DFT results

film of LaSe(100) on SrMg₂N₂(10-11), coincidence cell 2 by r2SCAN+rVV10 (remark: this method failed a lab check: work of separation) → ideal work of separation (W_sep) 0.562 J m⁻²
Fm-3m ScS(100) on R-3m PtCoO2(01-12) by r2SCAN+rVV10 → ideal work of separation (W_sep) 2.28 J m⁻², d_min (film–substrate) 1.98 Å, contact potential difference Φ(ScS) − Φ(PtCoO₂) -2.20 eV
film of Pt(111) on SrPd₂(111) by r2SCAN+rVV10 → ideal work of separation (W_sep) 2.92 J m⁻², d_min (film–substrate) 2.72 Å, contact potential difference Φ(Pt) − Φ(SrPd₂) 2.97 eV
Pnnm In4Se3(010) on Pm-3m BaSnO3(100) by r2SCAN+rVV10 with HSE06 band edges → VBO (In₄Se₃ relative to BaSnO₃) 3.20 eV, CBO (In₄Se₃ relative to BaSnO₃) 1.24 eV
film of SrF₂(110) on CuGaSe₂(110) by r2SCAN+rVV10 → ideal work of separation (W_sep) 0.649 J m⁻², d_min (film–substrate) 1.90 Å, interface dipole -2.14 eV
film of Na(111) on CaNb₂O₄(010) by r2SCAN+rVV10 (remark: this method failed a lab check: work of separation) → ideal work of separation (W_sep) 1.09 J m⁻²
FeCo(110)/Ag₂SO₄(011) stack by r2SCAN+rVV10 with HSE06 band edges (remark: this method failed a lab check: a barrier's change between two metals on one substrate) → φBn 0.902 eV, φBp 2.26 eV
interface of AlPSb (18.75% Sb) with AlP on a (001) AlP₀.₈₁₂₅Sb₀.₁₈₇₅ substrate by HSE06 with spin–orbit coupling → CBO (AlP relative to AlP₀.₈₁₂₅Sb₀.₁₈₇₅) -0.131 eV, VBO (AlP₀.₈₁₂₅Sb₀.₁₈₇₅ relative to AlP) 0.538 eV, calculated bandgap of AlP₀.₈₁₂₅Sb₀.₁₈₇₅ 1.59 eV, calculated bandgap of AlP 1.99 eV
SrF₂(111)/SrAl₄O₇(110), coincidence cell 2 by r2SCAN+rVV10 with HSE06 band edges → VBO (SrF₂ relative to SrAl₄O₇) -2.88 eV, CBO (SrF₂ relative to SrAl₄O₇) 0.601 eV
R-3m CdCN2(01-12) on Fm-3m BaF2(110) by r2SCAN+rVV10 → ideal work of separation (W_sep) 0.423 J m⁻², d_min (film–substrate) 2.25 Å, interface dipole 1.06 eV
film of ZrW₂(110) on trigonal Si₃N₄(10-10) by r2SCAN+rVV10 → d_min (film–substrate) 1.96 Å, interface dipole -0.414 eV
CaGa₂Sb₂O₇ in R32, No. 155, (0001) surface by DFT (r2SCAN) → surface energy per unit area 0.7 J m⁻²
HgI₂/MgAl₂Se₄ van der Waals heterostructure by r2SCAN+rVV10 with HSE06 band edges (remark: this method failed a lab check: barrier for holes) → VBO (MgAl₂Se₄ relative to HgI₂) 1.09 eV
film of ZnSe(110) on KNdS₂(10-14) by r2SCAN+rVV10 → ideal work of separation (W_sep) 0.548 J m⁻², d_min (film–substrate) 2.41 Å, interface dipole 1.39 eV
interface of Zn₀.₇₅Mg₀.₂₅S₀.₆₂₅Se₀.₃₇₅ with ZnMgSe (87.5% Zn) on a (001) GaAs substrate by HSE06 with spin–orbit coupling → CBO (Zn₀.₈₇₅Mg₀.₁₂₅Se relative to Zn₀.₇₅Mg₀.₂₅S₀.₆₂₅Se₀.₃₇₅) -0.137 eV, VBO (Zn₀.₇₅Mg₀.₂₅S₀.₆₂₅Se₀.₃₇₅ relative to Zn₀.₈₇₅Mg₀.₁₂₅Se) -0.389 eV, calculated bandgap of Zn₀.₇₅Mg₀.₂₅S₀.₆₂₅Se₀.₃₇₅ 2.94 eV, calculated bandgap of Zn₀.₈₇₅Mg₀.₁₂₅Se 2.42 eV
film of Ni(100) on Sr₃SiO₅(100) by r2SCAN+rVV10 (remark: this method failed a lab check: work of separation) → ideal work of separation (W_sep) 1.13 J m⁻²
film of BiInO₃(110) on ZnTe(100), coincidence cell 2 by r2SCAN+rVV10 → ideal work of separation (W_sep) 0.889 J m⁻², d_min (film–substrate) 1.84 Å, interface dipole -1.99 eV
YCuS₂(101)/LaOF(101) by r2SCAN+rVV10 with HSE06 band edges → VBO (YCuS₂ relative to LaOF) 2.10 eV, CBO (YCuS₂ relative to LaOF) -1.64 eV
film of Ir(110) on rhombohedral CuAlO₂(01-12) by r2SCAN+rVV10 (remark: this method failed a lab check: work of separation) → ideal work of separation (W_sep) 1.98 J m⁻²
I-42m Cu2ZnGeSe4(101) on R3m MoS2(0001) by r2SCAN+rVV10 → ideal work of separation (W_sep) 0.239 J m⁻², d_min (film–substrate) 3.33 Å, interface dipole -0.0914 eV
SiGe(001)/CaGe interface by r2SCAN with HSE06 band edges → φBn 0.708 eV, φBp 0.327 eV
Pnma NiGe(101) on I4/mmm Ca4P2O(001), fit 2 by r2SCAN+rVV10 (remark: this method failed a lab check: work of separation) → ideal work of separation (W_sep) 1.34 J m⁻²
Mo₂GaC(0001)/CrBr₃(0001) stack by r2SCAN+rVV10 with HSE06 band edges (remark: this method failed a lab check: a barrier's change between two metals on one substrate) → φBn 0.774 eV, φBp 2.23 eV
Sr₂NBr(10-11)/Si(100), coincidence cell 2 by r2SCAN+rVV10 with HSE06 band edges → VBO (Sr₂NBr relative to Si) -0.443 eV, CBO (Sr₂NBr relative to Si) 1.32 eV